Simulation summary

compound & space group & functional & result \\
\hline
SrAuIn$_{3}$ & I4mm, #107 & r2SCAN & average atomic basin volume of strontium from Bader analysis 21.1 Å³; average atomic basin volume of gold from Bader analysis 30.6 Å³; average atomic basin volume of indium from Bader analysis 26.9 Å³ \\
Sc$_{2}$TiAgN & P4/mmm, #123 & r2SCAN & elastic constant C$_{11}$ 230 GPa; elastic constant C$_{12}$ 51.7 GPa; elastic constant C$_{13}$ 76.8 GPa; elastic constant C$_{33}$ 274 GPa; elastic constant C$_{44}$ 79.6 GPa; elastic constant C$_{66}$ 86.4 GPa \\
Ba$_{3}$SiO & Pm$\bar{3}$m, #221 & r2SCAN+rVV10 & average atomic basin volume of barium from Bader analysis 28.4 Å³; average atomic basin volume of silicon from Bader analysis 51.5 Å³; average atomic basin volume of oxygen from Bader analysis 15.1 Å³ \\
HfVSi2O7 & C2 & r2SCAN+U & elastic constant C$_{11}$ 287 GPa; elastic constant C$_{12}$ 96.7 GPa; elastic constant C$_{13}$ 119 GPa; elastic constant C$_{22}$ 228 GPa; elastic constant C$_{23}$ 142 GPa; elastic constant C$_{33}$ 255 GPa \\
CaGd2O4 & Pnma & r2SCAN & m$_{e}$* 1.30 m_e \\
Sr2Cu5Al5 & Pmmm & r2SCAN & small-sphere absorption in water over the 400–700 nm range 18 μm²/μm³; small-sphere absorption in water over the 700–1350 nm range 6.6 μm²/μm³ \\
Cs$_{2}$LiGaAs$_{2}$ & Ibam, #72 & r2SCAN+rVV10 & hole effective mass along the a axis 0.48 m_e; effective mass of holes in the c direction 1.1 m_e; m*$_{h}$,b 7.6 m_e \\
Pd$_{2}$PtB & Imm2, #44 & r2SCAN & unscreened Drude plasma energy 5.60 eV; minimum Drude plasma frequency over polarization directions 5.02 eV; lowest volume plasmon energy E$_{p}$ 20.36 eV; localised surface plasmon Q factor (−ε$_{1}$/ε$_{2}$) for 633 nm light 0.43; solar energy absorption of an opaque layer 36 %; luminous transmittance of a 10 nm thick film 27 % \\
Cs$_{2}$LiRuBr$_{6}$ & P$\bar{3}$m1, #164 & r2SCAN+rVV10 & bulk modulus 18 GPa \\
Li$_{2}$AgTcCl$_{8}$ & C2/m, #12 & r2SCAN & Bader partial charge averaged over Li sites 0.92 e; Bader partial charge averaged over Ag sites 0.84 e; Bader partial charge averaged over Tc sites 1.74 e; Bader partial charge averaged over Cl sites -0.55 e \\
K2VI4Br2 & C2/m & r2SCAN+U+rVV10 & m*$_{h}$,b 0.59 m_e; effective mass of holes in the c direction 0.73 m_e; hole effective mass perpendicular to the bc plane 7.2 m_e \\
NaLiAlF$_{5}$ & C2/c, #15 & r2SCAN & hole effective mass m$_{h}$* at 10° from the (100) normal 6.5 m_e; m*$_{h}$,b 6.5 m_e; hole effective mass at 10 degrees from the crystallographic c direction 22 m_e \\
NbFeRuPt & Pmmm & r2SCAN & elastic constant C$_{11}$ 378 GPa; elastic constant C$_{12}$ 208 GPa; elastic constant C$_{13}$ 176 GPa; elastic constant C$_{22}$ 320 GPa; elastic constant C$_{23}$ 176 GPa; elastic constant C$_{33}$ 328 GPa \\
CaLaPtGe$_{2}$ & C2/m, #12 & r2SCAN & average atomic basin volume of calcium from Bader analysis 14.8 Å³; average atomic basin volume of lanthanum from Bader analysis 22.4 Å³; average atomic basin volume of platinum from Bader analysis 27.7 Å³; average atomic basin volume of germanium from Bader analysis 26.8 Å³ \\
BiInO$_{2}$ & P6$_{3}$/mmc, #194 & r2SCAN & average atomic basin volume of bismuth from Bader analysis 26.7 Å³; average atomic basin volume of indium from Bader analysis 12.3 Å³; average atomic basin volume of oxygen from Bader analysis 14.0 Å³ \\
Sc$_{2}$Mg$_{2}$PtCuZn$_{2}$ & P$\bar{4}$m2, #115 & r2SCAN & Fermi-level DOS projected onto Sc 3d orbitals (per eV per Sc atom) 1.13; Fermi-level DOS projected onto Pt 5d orbitals (per eV per Pt atom) 0.21; Fermi-level DOS projected onto Cu 3d orbitals (per eV per Cu atom) 0.11; Fermi-level DOS projected onto Zn 3d orbitals (per eV per Zn atom) 0.012 \\
Sr$_{2}$CoO$_{4}$ & C2/m, #12 & r2SCAN+U & free-carrier plasma frequency 1.77 eV; rms band velocity at the Fermi level 5.79 ×10⁵ m/s; figure of merit ρ$_{0λ}$ 90.2 ×10⁻¹⁶ Ω m²; minimum plasma frequency 0.18 eV; maximum plasma energy ħω_p 3.05 eV; product of resistivity and electron mean free path along the most favourable axis 30.6 ×10⁻¹⁶ Ω m² \\
Br4 Cl2 K2 W1 & C2/m & HSE06 & calculated smallest valence-to-conduction band separation at the same k-point 1.50 eV \\
DyZnIn & P63/mmc & r2SCAN & unscreened Drude plasma energy 3.98 eV; minimum Drude plasma frequency over polarization directions 3.05 eV; lowest volume plasmon energy E$_{p}$ 12.87 eV; localised surface plasmon Q factor (−ε$_{1}$/ε$_{2}$) for 633 nm light 0.12; solar energy absorption of an opaque layer 45 %; luminous transmittance of a 10 nm thick film 37 % \\
Cu$_{3}$Ni$_{3}$Se$_{8}$ & R$\bar{3}$m, #166 & r2SCAN & Curie transition temperature 179 K; mean-field ordering temperature 207 K; paramagnetic Curie temperature θ$_{p}$ 207 K; magnon band width 267 meV \\
Ca$_{2}$PtB$_{10}$ & Pbam, #55 & r2SCAN & reflectance at 450 nm 44 %; reflectance at 550 nm 41 %; reflectance at 633 nm 42 %; reflectance at 650 nm 42 % \\
Hf$_{2}$Mn$_{3}$Ge$_{4}$ & Fmmm, #69 & r2SCAN & volume scaling exponent of the magnetic moment 1.50; bulk modulus (K) 139 GPa \\
V$_{4}$Mo$_{2}$O$_{13}$ & P1, #1 & r2SCAN+U & valence band edge splitting ΔE$_{v}$ between spin channels 2.43 eV; CBM offset between the two spin channels 0.27 eV \\
La$_{2}$Ni$_{3}$AlSn$_{4}$ & P$\bar{4}$m2, #115 & r2SCAN & DOS at E$_{F}$ 0.43 per eV per atom \\
CsRh3S5 & C2/m & r2SCAN & conduction-band effective mass at 8° from the normal to the (001) plane 0.86 m_e; electron effective mass along [010] 1.4 m_e; electron effective mass in a direction tilted 8 degrees from the a axis 8.4 m_e \\
ScHf$_{2}$Ni$_{4}$Ge$_{4}$ & Immm, #71 & r2SCAN & reflectance at 450 nm 49 %; reflectance at 550 nm 48 %; reflectance at 633 nm 50 %; reflectance at 650 nm 51 % \\
SrAgSn2 & Cmcm & r2SCAN & CIELAB lightness L* 74; CIE 1976 a* coordinate 0.00; b* (CIELAB color) -1; metric chroma C*$_{ab}$ 1 \\
LaNi$_{2}$O$_{4}$ & C2/c, #15 & r2SCAN+U & Curie transition temperature 24 K; mean-field ordering temperature 53 K; paramagnetic Curie temperature θ$_{p}$ 48 K; magnon band width 39 meV; spin-wave exchange stiffness D 16 meV Å²; A$_{ex}$ 0.23 pJ/m \\
C$_{22}$H$_{22}$O$_{4}$ & P$\bar{1}$, #2 & r2SCAN+rVV10 shifted to the HSE06 gap & lowest photon energy with direct absorption coefficient α$_{dir}$ ≥ 1 μm⁻¹ 3.17 eV; calculated absorption onset relative to the band gap 0.20 eV; lowest photon energy with direct absorption coefficient α$_{dir}$ ≥ 10 μm⁻¹ 3.24 eV; direct absorption coefficient at 589 nm 0.00 per μm; theoretical maximum power conversion efficiency of a 0.5 μm thick solar cell from direct absorption 2.6 % \\
TlZn$_{2}$NpBr$_{8}$ & R$\bar{3}$, #148 & r2SCAN+rVV10 shifted to the HSE06 gap & ordinary refractive index at 589 nm 1.92; refractive index for 589 nm light polarised parallel to the c-axis 1.94 \\
CuCoMnSe$_{3}$ & P2$_{1}$/m, #11 & HSE06 & calculated VBM–CBM gap 0.00 eV \\
Hf$_{4}$N$_{3}$ & I4/mmm, #139 & r2SCAN & bulk modulus 237 GPa \\